Simulation summary

[HSE06@PBE] HfZrO4 [Pc], +2% biaxial strain in the (100) plane, other dimensions held: theoretical E_g^dir = 5.810 eV
[HSE06@PBE] 2H-SiC [P63mc]: theoretical E_g^dir = 5.078 eV [measured: SiC (cubic, F-43m): smallest direct gap = 6.0 eV (300 K)]